First-principles data

interstitial H near the SiO2/Si0.5Ge0.5(001) interface, with Si0.5Ge0.5 strained to match Si, 0.6 Å inside a-SiO2 from interface 1, Si coordination number 2 (q = +1) and 1 (q = -1) by r2SCAN (remark: one site in one model; one charge is only metastable; its rebonding leaves an atom further out short of a bond; the same calculation in HSE06 missed its lab check) -> defect transition level (+1/-1) above E_V of Si0.5Ge0.5 -0.05 eV, defect transition level (0/-1) above E_V of Si0.5Ge0.5 -0.10 eV